First-principles data

GGA-PBEsol predicts that the point defect W(Mg) in antifluorite CMg2 (1 of 32 replaced) (remark: doubtful: the moment doesn't fit the electron count, so bands are partly filled on this k-mesh) has a net spin moment of the cell of 0.879 μB and a largest spin moment on one atom of 0.289 μB.
r2SCAN+SOC gives Ga2RuSc4Zn (10-10) (R-3m) (6.7 Å slab) a density of states within about 0.2 eV of the Fermi level of 0.610 states/eV per atom.
GGA-PBEsol gives Si substituting for Sb in Ca3SbBr3 (Pm-3m) (1 in 4) a substitution energy of 2.33 eV.
r2SCAN+rVV10 predicts that Mo4S2SeTe5 (Cm) has a volume of 23.2 Å³/atom.
v2-sregTM predicts that In4Pt (101) (P4/nbm) (4.3 Å slab) has a work function of 4.12 eV.
BEEF-vdW gives the point defect Ba(Y) in tetragonal C2Y (I4/mmm) (1 of 8 replaced) a density of states within about 0.4 eV of the Fermi level of 0.271 states/eV per atom.
r²SCAN predicts that Ta2TiNb3Mo10 (Amm2) has an energy of formation of -0.13 eV/atom.
MGGAC gives BaCa4Zn (P4/mmm) a calculated band gap of 0.00 eV.
HSE06+D3(BJ) predicts that the point defect Sn(Se) in cinnabar-type HgSe (1 of 12 replaced) has a calculated widest gap near the Fermi level of 0.650 eV and a calculated gap between filled and empty levels of 0.650 eV. Measurements on undoped HgSe (F-43m) find a band gap of 0.0 eV (zero-gap material).
HSE predicts that Ag8Au (100) (I4/mmm) (12.9 Å slab) (remark: doubtful) has a density of states within about 0.2 eV of the Fermi level of 0.227 states/eV per atom.
HSE gives the point defect Nb(Ir)^{0} in ordered Ta0.5Nb2.5Ir (P-4m2) (32 atoms per supercell, pure elements as reference) (remark: doubtful: it includes the strain energy of another functional's geometry) a defect formation energy of 2.29 eV.
TM gives VW2 (001) (I4/mmm) (4.6 Å slab) (remark: doubtful: it includes the strain energy of another functional's geometry) a surface energy of 4.64 J/m2.
SevenNet-0 (machine-learned potential) gives CsTe2Ti (C2/c) a bulk modulus of 12 GPa.
MS-B86bl predicts that the point defect P(N) (site 1 of 3) in CN3Nb3Zr (P3m1) (1 of 12 replaced) (remark: doubtful: it includes the strain energy of another functional's geometry) has a substitution energy of 2.62 eV.
TASK predicts that BaMnO6Pt (11-20) (P312) (7.7 Å slab) has a net moment of 0.11 μB/atom.
HSEsol predicts that MgRh4Sb2Y (11-20) (R-3m) (11.1 Å slab) has a work function of 4.01 eV.